Calculated properties

- gas-phase reaction Si(OCH3)3(CH2CH2CH3) + Si(OH)(NH2)3 → Si(NH2)3(OSi(OCH3)2(CH2CH2CH3)) + CH3OH, second reactant: a molecular model of a silanol on nitride; surface modeled: silicon nitride: PW6B95-D3(BJ)//ωB97X-D3(BJ) (remark: not checked against measurements) ΔH of reaction at 298 K -29.2 kJ mol⁻¹